formula; system; method; remark; E_ads of the molecule (negative = bound) [eV]
clean Ru(0001) surface; (diisopropylamino)silane adsorbed, A = 1.01 nm² per cell; RPBE//r²SCAN+rVV10; "not checked against measurements; a lower, reacted state exists"; 0.67
pristine TiN(100); "MoCl5 adsorbed on a full inhibitor layer of butylphosphonic acid (bound by BuPO3H2 → PC4H10O3* + ½ H2; 5.6 per nm²), A = 1.78 nm² per cell"; r²SCAN+rVV10; "not checked against measurements; the adsorbed precursor is ionized, so this holds only at about one per cell"; -1.33
amorphous HfO2 film surface with an areal OH density of 6.7/nm²; ethanethiol adsorbed, A = 1.19 nm² per cell; ωB97M-V//r²SCAN+rVV10; "not checked against measurements; one patch of a glass that a learned potential made"; -1.01
amorphous Al2O3 film surface with an areal OH density of 7.2/nm²; "Mo(CO)6 adsorbed on a full inhibitor layer of benzenethiol (bound by PhSH + OH* → C6H5S* + H2O; 2.7 per nm²), less one molecule per cell,, A = 1.11 nm² per cell"; rev-vdW-DF2//r²SCAN+rVV10; "not checked against measurements; a better pose may have been missed; one patch of a glass that a learned potential made; the slab has a lower form"; -0.56
bare Cu(111); "tricarbonyl(trimethylenemethane)ruthenium adsorbed on a full inhibitor layer of acetylacetone (enol) (bound by Hacac → C5H7O2* + ½ H2; 2.7 per nm²), 1.48 nm² cell"; optB88-vdW//r²SCAN+rVV10; "not checked against measurements; it binds more strongly between the inhibitors"; -0.50
amorphous Si3N4 with 4.3 NH2 and 4.3 NH per nm², carrying the product of N-H* + MoO2Br2 → N-MoO2Br* + HBr; H2 adsorbed, 1.16 nm² cell; rev-vdW-DF2//r²SCAN+rVV10; "not checked against measurements; one patch of a glass that a learned potential made; the precursor's own reaction is doubtful; the slab has a lower form"; -0.11
clean W(110) surface; "tetrakis(dimethylamido)hafnium adsorbed on a full inhibitor layer of ethanol (bound by EtOH → C2H5O* + ½ H2; 6.7 per nm²), less one molecule per cell,, A = 1.48 nm² per cell"; optB88-vdW//r²SCAN+rVV10; "not checked against measurements; its electronic state is in doubt; the reference layer relaxed to a lower form"; -0.84
amorphous SiO2 with 4.1 OH per nm²; "MoCl5 adsorbed on a full inhibitor layer of ethanol (bound by EtOH + OH* → C2H5O* + H2O; 3.4 per nm²), 1.45 nm² cell"; optB88-vdW//r²SCAN+rVV10; "not checked against measurements; one patch of a glass that a learned potential made; the slab has a lower form"; -0.85
OH-covered Cu2O(100) (5.6 bridging OH per nm²), a model for native Cu oxide; acetic acid adsorbed, A = 1.43 nm² per cell; optB88-vdW//r²SCAN+rVV10; not checked against measurements; -0.90
clean (001) surface of C54-type TiSi2; (1,3-cyclohexadiene)(p-cymene)ruthenium adsorbed, A = 1.57 nm² per cell; r²SCAN+rVV10; "not checked against measurements; the adsorbed molecule has a nearly broken bond; the slab has a lower form"; -3.04
amorphous Ta2O5 film surface with an areal OH density of 4.7/nm²; "MoO2Cl2 adsorbed on a full inhibitor layer of bis(dimethylamino)dimethylsilane (bound by SiMe2(NMe2)2 + H* → SiC4H12N* + C2H7N; 3.1 per nm²), A = 1.27 nm² per cell"; optB88-vdW//r²SCAN+rVV10; "not checked against measurements; one patch of a glass that a learned potential made; the slab has a lower form"; -0.92
amorphous InGaZnO4 film surface with an areal OH density of 6.9/nm²; bis(ethylcyclopentadienyl)ruthenium adsorbed, A = 1.16 nm² per cell; ωB97M-V//r²SCAN+rVV10; "not checked against measurements; crowded by its periodic images; one patch of a glass that a learned potential made; the slab has a lower form"; -1.34